Simulation summary

When Ca3Mg2Ga (space group #65) is calculated with DFT (PBEsol), the cell volume per atom is 27.6 Å³ per atom.

We ran DFT (PBEsol) on a neutral Ir-on-Al antisite (site 1 of 2) in ZrTiFe2Ir2Al2 (space group P-4m2) (32-atom cell, from the pure elements) (remark: doubtful) and found that its defect formation enthalpy ΔH_f is 2.47 eV.

When a (11-20)-oriented surface of IrCu3Al6 (space group #156) (6.2 Å thick film) is calculated with DFT-LDA, the work function φ is 4.60 eV.

We ran r2SCAN+SOC on a (11-20)-oriented surface of BaPdP (space group #194) (6.2 Å thick film) and found that its E_surf is 0.88 J m⁻².

We ran DFT (PBEsol) on a neutral Ge monovacancy (next to 2 Ge, 2 Si, 7 Ti and 1 W) in WTi7Si5Ge3 (space group #6) (supercell size: 32 atoms) and found that its mean radial displacement of the defect's first coordination shell (positive outward) is -0.066 Å and its maximum change in position of a host atom is 0.380 Å.

When neutral F at an interstitial site in Ge3Si3N8 (space group #174) (supercell size: 28 atoms) is calculated with DSH (remark: doubtful: the run may have ended in a false, metastable or unconverged electronic or spin state), the calculated widest DOS gap near the Fermi level E_F is 4.706 eV, the calculated highest occupied to lowest unoccupied eigenvalue gap is 0.000 eV, the cell spin magnetic moment is 0.000 Bohr magnetons and the largest atomic spin magnetic moment is 0.001 Bohr magnetons.

When Bi substituting for Sn (site 1 of 2) in a sheet of Sn3Se4 (substituted fraction x = 1/12) is calculated with r2SCAN meta-GGA (remark: doubtful: the cells may differ in a second way, such as a distortion that only some of them made, so their differences needn't come from the stated change), the density of states N(E) averaged over approximately E_F ± 0.4 eV is 0.399 states/eV per atom.

When Cr substituting for Fe (site 4 of 4) in Fe4PtPd2Ni3 (space group #99) (12.5% Cr substitution) is calculated with r2SCAN meta-GGA, the density of states N(E) averaged over approximately E_F ± 0.4 eV is 0.837 states/eV per atom, the spin polarisation near the Fermi level is -36.90 %, the cell spin magnetic moment is 30.3 Bohr magnetons and the largest atomic spin magnetic moment is 3.239 Bohr magnetons.

When a neutral Mg-on-Ag antisite in MgY2Ag (space group Fm-3m) (32-atom cell, from the pure elements) is calculated with PET-OMat-S (machine-learned potential), the defect formation enthalpy ΔH_f is 0.32 eV.

We ran r2SCAN+D4 on a (010)-oriented surface of Ga4N2PAs (space group #8) (7.1 Å thick film) and found that its conduction band minimum below the vacuum level is 4.21 eV.

We ran r2SCAN meta-GGA on a (100)-oriented surface of Ru2PtCuAl2 (space group #65) (8.3 Å thick film) and found that its work function φ is 4.86 eV.

When Ba2LaCu3O7 (space group P4mm) is calculated with r2SCAN+D4, the density of states N(E) averaged over approximately E_F ± 0.4 eV is 0.335 states/eV per atom.

When a (001)-oriented surface of Na3NbSe4 (space group #217) (7.4 Å thick film) is calculated with HSE06 hybrid DFT, the E_surf is 0.15 J m⁻².

We ran DFT (PBEsol) on a (010)-oriented surface of Ga5AlP4As2 (space group #8) (5.8 Å thick film) and found that its conduction band minimum below the vacuum level is 5.11 eV.

When InAlSbAs (space group #156) is calculated with r2SCAN meta-GGA, the enthalpy of formation is -0.35 eV per atom.

When P substituting for S (site 2 of 2) in Ga3Se2S (space group P3m1) (1 in 6) is calculated with r2SCAN+D3(BJ), the a-axis length is 3.714 Å, the cell parameter along the c axis is 23.43 Å, the ⟨d⟩ from the doped site to its 3 NNs is 2.323 Å and the relative change in volume per atom is -0.706 %.

When neutral antisite Ni on the Cu sublattice (site 1 of 2) in Zr2RhNiCu2In2 (space group #115) (supercell size: 32 atoms) is calculated with HSE06 hybrid DFT, the density of states N(E) averaged over approximately E_F ± 0.4 eV is 0.448 states/eV per atom.

We ran OFR2 on As substituting for Rh in Nb3Rh (space group Pm-3n) (1 in 8) (remark: doubtful: it includes the strain energy of another functional's geometry) and found that its energy of substitution is -0.34 eV.

We ran WC on Cu substituting for Ti in L12 TiRh3 (substituted fraction x = 1/8) and found that its density of states N(E) averaged over approximately E_F ± 0.4 eV is 0.963 states/eV per atom.

When Se substituting for W in scheelite calcium tungsten oxide (10% Se substitution) is calculated with HSE06 hybrid DFT, the calculated widest DOS gap near the Fermi level E_F is 5.876 eV and the calculated highest occupied to lowest unoccupied eigenvalue gap is 5.876 eV.

We ran r2SCAN+D3(BJ) on H6SeSBr2 (space group #160) (remark: doubtful: it relaxed to a cell whose proportions differ from the given one's by over 8%) and found that its electron band mass is 0.54 m_e.

As measured, HfGeO4 (I41/a) has a bulk modulus of 242 GPa. When hafnium germanate (space group #141) is calculated with SevenNet-l3i5 (machine-learned potential), the bulk modulus B is 203 GPa.

We ran WC on Nb4NiPdS8 (space group #2) and found that its density of states N(E) averaged over approximately E_F ± 0.4 eV is 0.610 states/eV per atom.

We ran r2SCAN+D4 on a (11-20)-oriented surface of RbZnP (space group #194) (8.1 Å thick film) and found that its calculated minimum direct band gap is 1.709 eV.